Simulation summary

[r²SCAN] Pd3CuAl4 (space group R3), (10-11) surface, ending in PdAl over CuAl: workfunction = 4.39 eV
[r²SCAN] zinc-blende boron nitride (space group F-43m, #216), S interstitial migration, neutral: Em (3D) = 4.78 eV
[r²SCAN] Sr3Sn2O7 (space group I4/mmm), (110) surface, ending in half a plane of O over Sr3Sn2O3: filled surface-state position with respect to the VB maximum = 0.23 eV, unoccupied surface-state position below the conduction band edge = 0.46 eV, direction-averaged surface stress (tensile positive) = 1.3 N/m
[r²SCAN with HSE06 band edges] LaGaOS2 (space group Pbcm, #57), point defect N_O, in the growth that favours it most (remark: further charges may be stable): ΔHf (EF = E_VBM + Eg/2) = 0.88 eV